Simulation summary

| crystal | symmetry | case | method | remark | result |
|---|---|---|---|---|---|
| HfO2(-111) (monoclinic, hydroxylated, terminal OH 2.3/nm², bridging OH 2.3/nm²) | - | band of the Hf-O stretch of O bonded to Hf and Si (mixed with the skeletal bend at Si bonded to two C, N and O; one mode per cell) at the reacting site after the step O-H* + SiMe2(NMe2)2 → O-SiMe2(NMe2)* + HNMe2, lateral cell size 1.3 nm² | DFT (PBEsol) | such values missed their lab check in r2SCAN+rVV10; the product may have lower forms; less sure, as it couples to atoms that were held | harmonic wavenumber 473 cm-1 |
| the gas-phase dissociative ionization e⁻ + (SiCl3)2O → SiCl3OSiCl2 + Cl⁺ + 2 e⁻ | - | parent molecule: hexachlorodisiloxane | CCSD(T)//ωB97X-D3(BJ) | not checked against measurements | thermochemical threshold energy at 0 K 17.72 eV |
| Si substituting for Cu at the Σ5 (210)[001] symmetric tilt grain boundary in fcc Cu | - | one Si atom per 0.14 nm² of boundary, pulled along its normal at 0 K with the lateral lattice held, 30-site bicrystal 3.6 Å across at its narrowest with boundaries 12 Å apart | r2SCAN meta-GGA | - | mean lateral stress (at the highest normal stress, tension positive) 10.6 GPa; shear stress on the boundary plane (at the highest normal stress) 0.0 GPa |
| β-Ga2O3 | C2/m | Fe on Ga's site next to Zn on Ga's site, charge +2, spin 3, on the Ga site with 4 O at a mean 1.84 Å and the Ga site with 6 O at a mean 2.00 Å, about C1 symmetry, nucleus: Zn with 4 O at 1.89 to 2.00 Å, part of the defect, 3.3 Å from the atom with the most spin | r²SCAN on HSE06 geometries | the ground state is unsure; the isotropic part lacks core polarization | isotropic ⁶⁷Zn hyperfine coupling a -1.86 MHz; axial ⁶⁷Zn hyperfine coupling b (A∥ = a + 2b) 0.48 MHz |
| a-In-Ga-O (cation ratio In:Ga = 1:5) | - | O atom (bonded to 2 Ga; 2.85 Å from the defect) at an O vacancy holding one H (charge +1; as H on metal; the missing O was bonded to 1 In and 2 Ga; nearest metals Ga at 1.7 Å, Ga at 1.8 Å, In at 2.6 Å, Ga at 3.3 Å and In at 3.7 Å) | r2SCAN meta-GGA | such values missed their lab check; a learned potential made the glass | quadrupole coupling C_Q of ¹⁷O -6.52 MHz; field-gradient asymmetry η 0.28 |
| m-phase HfO2 (P21/c), Sr dopant at 3.12% of cation sites, O vacancies at 1.56% (charge-compensating) and 3.12% (uncompensated) of O sites | - | zero stress, one Hf31SrO61 special quasirandom structure (SQS) | r²SCAN+rVV10 | - | mean Bader charge of Sr 1.52 e; mean Bader charge of Hf 2.64 e; mean Bader charge of O -1.36 e |
| amorphous Si3N4 with 4.3 F and 4.3 NH per nm² | - | band of the antisymmetric Si-N stretch of NH bonded to two Si (one mode per cell), lateral cell size 1.2 nm² | r²SCAN+rVV10 | one small patch, and a learned potential made the glass | mean length of the stretching bonds 1.685 Å; Cartesian force constant between the bond's two atoms (along the bond) 23.5 eV/Å²; share of the named motion in the band 78 % |
| gaseous TiCl3(OAc) | - | name: (acetato)trichlorotitanium | ωB97M-V//ωB97X-D3(BJ) | not checked against measurements; unsure, as CCSD(T) disagrees | adiabatic electron affinity 2.90 eV; anion vertical detachment energy 3.38 eV |